La2YIn3Te6(010) surface [C2/m], 20.0 Å film by HSE => conduction band minimum below the vacuum level 2.95 eV
WCoGe [P31m] by HSE => density of states N(E) averaged over approximately E_F ± 0.4 eV 0.456 states/eV per atom, spin polarization near the Fermi level -27.35 %, maximum spin magnetic moment on a single atom 1.620 Bohr magnetons
ZrNiCu4 [F-43m], neutral Zr vacancy, 24-atom cell, from the pure elements by r2SCAN+rVV10 => defect formation enthalpy ΔH_f 4.23 eV
SrPd2Al [P63/mmc], (10-10) surface, 7.5 Å film by GAM (remark: doubtful: it includes the strain energy of another functional's geometry) => specific surface energy 0.94 J m⁻²